Computed values

## U₂CN (I4₁/amd)
r2SCAN+rVV10 results
ΔHf: -0.89 eV per atom